1. vacancy-compensated Sc-doped Pca2₁ Hf0.5Zr0.5O2, Sc on 6.25% of cation sites and vacancies on 1.56% of O sites, (111)-oriented film, ε = +2% (biaxial), one Hf15Zr15Sc2O63 special quasirandom structure, monodomain, x1 along the long cell axis, x3 along P referenced to fluorite: DFT-LDA (remark: not checked against measurements) substrate-clamped piezoelectric constant d33,f in the out-of-plane direction 0.88 pm/V
2. alpha-quartz SiO2 in P3_221, substitutional Nb impurity at the Si site, lowest-energy configuration for each charge state: HSE06 hybrid DFT (remark: the supercell may bias an open shell's anisotropy; not checked against measurements) P_min (q = 0), lowest principal value of the elastic dipole tensor Pij (P > 0 for expansion) 1.0 eV, second-largest principal component of the elastic dipole tensor for charge state 0 (positive if the defect expands the lattice) 2.3 eV, P1 in the 0 charge state (elastic dipole principal values ordered P1 ≥ P2 ≥ P3, positive for dilatation of the crystal) 7.7 eV
3. cuprite (Cu2O), substitutional Si impurity at the O site: r²SCAN with HSE06 band edges (remark: spin-orbit coupling matters here, and is left out) (1+/0) level relative to the valence band maximum 0.63 eV, (1+/0) level's depth below the conduction band minimum 1.41 eV
4. layered hexagonal (held flat) AlN with Zn on 4.17% of the cation sites and Hf on 4.17% of the cation sites, stress-free, one quasi-random Al44Zn2Hf2N48 cell: r²SCAN+rVV10 Q_Bader(Al), mean 2.53 e, Q_Bader(Zn), mean 1.15 e, Q_Bader(Hf), mean 2.36 e, Q_Bader(N), mean -2.46 e
5. low-density a-InGaZnO4 (ρ = 4.75 g/cm³), O atom (bonded to 1 In, 2 Ga and 1 Zn at 1.88 to 2.27 Å), defect-free, melt-quenched sample 5: LAK on r²SCAN geometries (remark: such values missed their lab check; a learned potential made the glass) ¹⁷O C_Q -2.89 MHz
6. gas-phase reaction W(CO)5(OH2) → W(CO)4(OH2) + CO: r²SCAN-D4//PBE0-D3(BJ) (remark: this method missed its lab check) bond dissociation enthalpy (BDE) at 298 K 176.7 kJ/mol
7. amorphous phase of In-Ga-Zn-O with 1:1:4 cation stoichiometry, H atom (neighbours Zn at 1.64 Å (which has 3 O), Zn at 1.73 Å (4 O); nearest O at 2.68 and 2.73 Å) at an O vacancy holding one H (charge 0; as H on metal; the missing O was bonded to 4 Zn; nearest metals Zn at 1.5 Å, Zn at 2.3 Å, Zn at 2.9 Å, Zn at 3.1 Å and Zn at 3.2 Å): LAK on r²SCAN geometries (remark: not checked against measurements; a learned potential made the glass; it may ionize in a larger cell; this form is never the stable one in HSE06) ¹H isotropic hyperfine parameter a 22.4 MHz, ¹H A-tensor principal value (smallest by absolute value) 20.8 MHz, principal hyperfine parameter Aii of ¹H (second largest in magnitude) 21.2 MHz, largest-magnitude principal value of the ¹H hyperfine tensor 25.3 MHz
8. Zn-for-Ga substitution in a freestanding monolayer of GaSe: r²SCAN+rVV10 with spin–orbit coupling (remark: such values missed their lab check) (1+/0) level relative to the valence band maximum 0.02 eV, (1+/0) level's depth below the conduction band minimum 2.55 eV, (+1/0) charge transition level relative to the vacuum level -6.04 eV, (0/1-) level relative to the valence band maximum 0.83 eV, (0/1-) level's depth below the conduction band minimum 1.74 eV, (0/-1) charge transition level relative to the vacuum level -5.23 eV